{"compound": "amorphous Hf70La30 oxynitride with 31% N", "method": "r2SCAN+rVV10", "remark": "a learned potential made the glass", "harmonic heat capacity (500 K) [J/(g K)]": 0.307, "harmonic heat capacity (600 K) [J/(g K)]": 0.316}
{"compound": "amorphous (In2O3)0.504(MgO)0.286(WO3)0.211", "method": "r2SCAN+rVV10", "remark": "a learned potential made the glass", "harmonic heat capacity (500 K) [J/(g K)]": 0.441, "harmonic heat capacity (600 K) [J/(g K)]": 0.454}
{"compound": "amorphous (TiO2)0.837(Ta2O5)0.122(Lu2O3)0.041", "method": "r2SCAN+rVV10", "remark": "a learned potential made the glass", "harmonic heat capacity (100 K) [J/(g K)]": 0.180, "harmonic heat capacity (150 K) [J/(g K)]": 0.284, "harmonic heat capacity (200 K) [J/(g K)]": 0.366, "harmonic heat capacity (250 K) [J/(g K)]": 0.429, "harmonic heat capacity (300 K) [J/(g K)]": 0.475, "harmonic heat capacity (400 K) [J/(g K)]": 0.536}
{"compound": "amorphous As20Sb22Se26S32 (at.%)", "method": "r2SCAN+rVV10", "remark": "a learned potential made the glass", "harmonic heat capacity (100 K) [J/(g K)]": 0.227, "harmonic heat capacity (150 K) [J/(g K)]": 0.275, "harmonic heat capacity (200 K) [J/(g K)]": 0.300, "harmonic heat capacity (250 K) [J/(g K)]": 0.314, "harmonic heat capacity (300 K) [J/(g K)]": 0.322, "harmonic heat capacity (400 K) [J/(g K)]": 0.331}
{"compound": "amorphous (HfO2)0.422(Lu2O3)0.205(ZrO2)0.373", "method": "r2SCAN+rVV10", "remark": "a learned potential made the glass", "harmonic heat capacity (500 K) [J/(g K)]": 0.355, "harmonic heat capacity (600 K) [J/(g K)]": 0.366}
{"compound": "amorphous La0.53Al0.29Sr0.18O1.097N0.209", "method": "r2SCAN+rVV10", "remark": "a learned potential made the glass", "harmonic heat capacity (500 K) [J/(g K)]": 0.445, "harmonic heat capacity (600 K) [J/(g K)]": 0.457}
{"compound": "amorphous Si0.51Al0.49O1.457N0.199", "method": "r2SCAN+rVV10", "remark": "a learned potential made the glass", "harmonic heat capacity (100 K) [J/(g K)]": 0.238, "harmonic heat capacity (150 K) [J/(g K)]": 0.400, "harmonic heat capacity (200 K) [J/(g K)]": 0.540, "harmonic heat capacity (250 K) [J/(g K)]": 0.658, "harmonic heat capacity (300 K) [J/(g K)]": 0.755, "harmonic heat capacity (400 K) [J/(g K)]": 0.897}
{"compound": "amorphous Sn44In39Ga17 oxide", "method": "r2SCAN+rVV10", "remark": "a learned potential made the glass", "harmonic heat capacity (100 K) [J/(g K)]": 0.164, "harmonic heat capacity (150 K) [J/(g K)]": 0.242, "harmonic heat capacity (200 K) [J/(g K)]": 0.302, "harmonic heat capacity (250 K) [J/(g K)]": 0.348, "harmonic heat capacity (300 K) [J/(g K)]": 0.380, "harmonic heat capacity (400 K) [J/(g K)]": 0.422}